S for Si in plane 2 (site 4, with 1 Co and 4 Si as neighbours) at a contact of amorphous Co0.50Si0.50 on Si, sample 2 by HSE06 with spin–orbit coupling → segregation energy from the bulk -1.86 eV, shift of the electron barrier -0.660 eV
amorphous Ti₀.₅₀(Si,Ge)0.50 contact on Si₀.₅Ge₀.₅ (sample 16) with C at interstitial site 3 of the film (neighbours: 1 Ti, 4 Ge) by HSE06 with spin–orbit coupling → segregation energy from the bulk 0.35 eV, shift of the electron barrier 0.08 eV
As for Si in plane 3 (site 4, with 4 Si as neighbours) at a contact of amorphous Ti0.50Si0.50 on Si, sample 26 by HSE06 with spin–orbit coupling → segregation energy from the bulk -0.41 eV, shift of the electron barrier -0.250 eV
Sn-doped a-Ni₀.₅₀(Si,Ge)0.50/Si₀.₅Ge₀.₅ contact stack (sample 2, dopant substituted for Ge at site 1 of the amorphous film, local environment of 4 Ni and 2 Si) by r²SCAN (VASP, relaxed) → segregation energy from the bulk -0.09 eV, shift of the electron barrier -0.028 eV, volume added by the dopant 6.36 Å³
a-Ti₀.₅₀(Si,Ge)0.50/Si₀.₅Ge₀.₅ interface model 4 with Ga_Ge in plane 5 (site 3, first shell of 1 Ge and 3 Si) by HSE06 with spin–orbit coupling → segregation energy from the bulk -0.48 eV, shift of the electron barrier 0.774 eV
Si-site C at the junction of amorphous Hf₀.₅₀Si₀.₅₀ with Si (sample no. 3, layer 1, site no. 2, local environment: 3 Hf, 3 Si) by r²SCAN (VASP, unrelaxed, k points: 4, spin orbit: False) → segregation energy from the bulk -0.65 eV, shift of the electron barrier 0.022 eV
S-doped a-Ti₀.₅₀Si₀.₅₀/Si contact (sample 1, dopant on Si site 9 in the film, coordination 6 Ti + 3 Si) by HSE06 with spin–orbit coupling → segregation energy from the bulk -2.52 eV, shift of the electron barrier 0.009 eV
a-Ti₀.₅₀(Si,Ge)0.50/Si₀.₅Ge₀.₅ interface (wide sample 3) with S in a cavity of the amorphous film (site 1, surrounded by 1 Ti, 3 Ge and 3 Si atoms) by r²SCAN (our DFT code, on VASP's structure) → segregation energy from the bulk -2.22 eV, shift of the electron barrier -0.036 eV
B-on-Si defect in atomic layer 2 (site 2, next to 4 Si atoms) of the Si/amorphous Ti₀.₅₀Si₀.₅₀ junction, sample 10 by HSE06 with spin–orbit coupling → segregation energy from the bulk -0.71 eV, shift of the electron barrier 0.410 eV
amorphous Ti₀.₅₀(Si,Ge)0.50 contact to Si₀.₅Ge₀.₅ with B replacing Ge in the film (wide sample 9, site 5, neighbouring atoms 2 Ti, 2 Ge and 2 Si) by HSE06 with spin–orbit coupling → segregation energy from the bulk -0.15 eV, shift of the electron barrier -0.014 eV
In-on-Si defect in atomic layer 3 (site 1, next to 4 Si atoms) of the Si/amorphous Ti₀.₃₃Si₀.₆₇ junction, sample 2 by HSE06 with spin–orbit coupling → segregation energy from the bulk -0.51 eV, shift of the electron barrier 0.316 eV
C for Si in plane 1 (site 3, with 3 Co and 2 Si as neighbours) at a contact of amorphous Co0.50Si0.50 on Si, sample 4 by HSE06 (VASP, unrelaxed, k points: 2) → segregation energy from the bulk 0.69 eV